Simulation summary

Within LAK on r2SCAN geometries, an O atom (bonded to 1 In and 3 Zn; 2.70 Å from the defect) at interstitial H (charge -1; as H on metal; nearest metals Zn at 1.7 Å, In at 1.9 Å, Zn at 2.6 Å, Zn at 3.4 Å and Ga at 3.4 Å) in a-InGaZnO4 (remark: such values missed their lab check; a learned potential made the glass; usually not the lowest form at this charge) is found to have a ¹⁷O quadrupolar coupling constant C_Q of 1.30 MHz.